Simulation summary

DFT (r2SCAN) predicts that gamma TiAl has a volume per atom of 16.1 Å^3/atom.
rSCAN gives BeAg2IBr3 (space group Cm, #8) (remark: doubtful: it includes the strain energy of another functional's geometry) a heat of formation of -0.78 eV/atom.
DFT (r2SCAN) predicts that Mg6Zn2N (space group Fm-3m, #225) has an electron-phonon coupling strength λ of 0.287 and an electronic MFP λe (T = 300 K) of 16.09 nm.
vdW-DF2 gives RuRh2 (space group P-3m1, #164) a volume per atom of 15.2 Å^3/atom.